Mo / phonons alone in r²SCAN, at 300 K / r2SCAN electron mean free path at room temperature, including any spin-orbit correction: 13.1 nm / resistivity due to phonon scattering at room temperature, calculated with the r2SCAN functional and any correction for spin-orbit interaction: 5.46 micro-ohm cm
cubic BaCuSi (P213, #198) / phonons alone in r²SCAN, at 300 K / r2SCAN electron mean free path at room temperature, including any spin-orbit correction: 4.3 nm / resistivity due to phonon scattering at room temperature, calculated with the r2SCAN functional and any correction for spin-orbit interaction: 95.93 micro-ohm cm
L12 Cu3Al / phonons alone in r²SCAN, at 300 K / r2SCAN electron mean free path at room temperature, including any spin-orbit correction: 18.6 nm / resistivity due to phonon scattering at room temperature, calculated with the r2SCAN functional and any correction for spin-orbit interaction: 3.99 micro-ohm cm
La3GaO (Pm-3m) / phonons alone in r²SCAN, at 300 K / r2SCAN electron mean free path at room temperature, including any spin-orbit correction: 6.3 nm / ρph(300 K): 29.35 micro-ohm cm
tetragonal Hf3Tc2In (P4/mmm, #123) / the Boltzmann equation for a metal (on r²SCAN's electron-phonon coupling, with PBEsol's spin-orbit correction) / r2SCAN electron mean free path at room temperature, including any spin-orbit correction: 9.5 nm / ρph(300 K): 24.58 micro-ohm cm / line resistivity at 8 nm linewidth and 300 K (square cross-section, r2SCAN with any spin-orbit coupling correction): 39.1 micro-ohm cm / electron Drude lifetime τD at room temperature from r2SCAN, with spin–orbit correction if any: 14.7 fs / ρ_max/ρ_min over directions (r2SCAN, SOC-corrected where applicable): 2.78 / ρph(300 K) along the best-conducting direction (r2SCAN, SOC-corrected where applicable): 19.33 micro-ohm cm
tetragonal La2Ni4ZnGe3 (P-4m2, #115) / phonons alone in r²SCAN, at 300 K / r2SCAN electron mean free path at room temperature, including any spin-orbit correction: 3.8 nm / ρph(300 K): 45.65 micro-ohm cm
tetragonal Nb5W3 (P4/mmm, #123) / the Boltzmann equation for a metal (on r²SCAN's electron-phonon coupling, with PBEsol's spin-orbit correction) / r2SCAN electron mean free path at room temperature, including any spin-orbit correction: 7.4 nm / ρph(300 K): 10.74 micro-ohm cm / line resistivity at 8 nm linewidth and 300 K (square cross-section, r2SCAN with any spin-orbit coupling correction): 16.9 micro-ohm cm / electron Drude lifetime τD at room temperature from r2SCAN, with spin–orbit correction if any: 9.4 fs / ρ_max/ρ_min over directions (r2SCAN, SOC-corrected where applicable): 1.86 / ρph(300 K) along the best-conducting direction (r2SCAN, SOC-corrected where applicable): 9.09 micro-ohm cm
Nb4CuSi (P4/mcc) / phonons alone in r²SCAN, at 300 K / r2SCAN electron mean free path at room temperature, including any spin-orbit correction: 2.2 nm / resistivity due to phonon scattering at room temperature, calculated with the r2SCAN functional and any correction for spin-orbit interaction: 72.56 micro-ohm cm